We ran anisotropic Eliashberg theory in PBEsol on Tl2PbSe3 (I4/mmm, #139) and found that its superconducting transition temperature from anisotropic Eliashberg theory is 4.4 K.
When SrTl2 (P63/mmc) is calculated with anisotropic Eliashberg theory in PBEsol, the superconducting transition temperature from anisotropic Eliashberg theory is 0.0 K.
When LiZr2MoIn2 (P4/mmm) is calculated with anisotropic Eliashberg theory in PBEsol, the superconducting transition temperature from anisotropic Eliashberg theory is 6.5 K.
When IrZn2 (P4/mmm, #123) is calculated with anisotropic Eliashberg theory in PBEsol, the superconducting transition temperature from anisotropic Eliashberg theory is 0.0 K. In the lab, IrZn2 (phase not stated) shows a superconducting temperature of 0.78 K.
When TlPb3 (Pm-3m, #221) is calculated with anisotropic Eliashberg theory in PBEsol, the superconducting transition temperature from anisotropic Eliashberg theory is 4.3 K.
When LiScIrGa (F-43m, #216) is calculated with anisotropic Eliashberg theory in PBEsol, the superconducting transition temperature from anisotropic Eliashberg theory is 1.7 K.
When PdAsSe (P213) is calculated with anisotropic Eliashberg theory in PBEsol, the superconducting transition temperature from anisotropic Eliashberg theory is 0.9 K.
When ThAuSi (I4_1md, #109) is calculated with anisotropic Eliashberg theory in PBEsol, the superconducting transition temperature from anisotropic Eliashberg theory is 3.1 K.
We ran anisotropic Eliashberg theory in PBEsol on Ba2AgAu (Amm2, #38) and found that its superconducting transition temperature from anisotropic Eliashberg theory is 0.0 K.
When RaSrSb (I4/mmm, #139) is calculated with anisotropic Eliashberg theory in PBEsol, the superconducting transition temperature from anisotropic Eliashberg theory is 0.0 K.
When Mo3B2 (P4/mbm, #127) is calculated with anisotropic Eliashberg theory in PBEsol, the superconducting transition temperature from anisotropic Eliashberg theory is 5.1 K.
We ran anisotropic Eliashberg theory in PBEsol on YPt5P (P4/mmm, #123) and found that its superconducting transition temperature from anisotropic Eliashberg theory is 0.0 K.
We ran anisotropic Eliashberg theory in PBEsol on Ag2HgZn (P4/mmm, #123) and found that its superconducting transition temperature from anisotropic Eliashberg theory is 0.1 K.
We ran anisotropic Eliashberg theory in PBEsol on Mg2Ir3Si (P6_3/mmc, #194) and found that its superconducting transition temperature from anisotropic Eliashberg theory is 9.3 K.
When Ba2Zn (I4/mmm) is calculated with anisotropic Eliashberg theory in PBEsol, the superconducting transition temperature from anisotropic Eliashberg theory is 1.1 K.
When La2Cu2In (P4/mbm) is calculated with anisotropic Eliashberg theory in PBEsol, the superconducting transition temperature from anisotropic Eliashberg theory is 1.5 K.